First-principles data

Compound & Symmetry & System & Theory & Remark & Result \\
\hline
fcc Al(111) surface covered by a thin Ru layer quenched from the melt & - & film areal density 29×10¹⁴ cm⁻², averaged over 2 structural models, A = 111 Å² & r2SCAN & not checked against measurements; a learned potential made the layer; so thin a layer can crystallize, which makes the result depend on the cell & k∥-conserving fraction of electron reflection 0.29; R_inter (fraction of electrons reflected into another band) 0.11 \\
scandium digermanide (ScGe2) & Cmcm, orthorhombic & (001) single crystal, transport along [100], fully diffuse surface scattering (p = 0) & r2SCAN + a Boltzmann size-effect model & not checked against measurements; its bulk resistivity comes from a calculation that missed its lab check & electrical resistivity at T = 295 K for a square cross-section interconnect line with 5 nm width 48.6 μΩ cm; electrical resistivity at T = 295 K for a square cross-section interconnect line with 10 nm width 33.4 μΩ cm; electrical resistivity at T = 295 K for a square cross-section interconnect line with 20 nm width 25.8 μΩ cm \\
the gas-phase reaction CH3F → CH2F + H & - & - & PBE0-D3(BJ) & - & C-L bond length in the reactant (L = leaving ligand, bound through H) 1.091 Å; overall Wiberg-Mayer bond order between the leaving ligand and the rest of the complex 0.94; relaxed force constant (1/compliance constant) of the scissile bond 527 N/m; net Bader charge on the leaving group in the reactant 0.02 e; De (frozen fragment geometries) 460 kJ/mol \\
zinc blende aluminium arsenide & F-43m, cubic & Se substitutional on As & r2SCAN with HSE06 band edges & this method missed its lab check & highest stable charge state 1 e; lowest stable charge state 0.00 e \\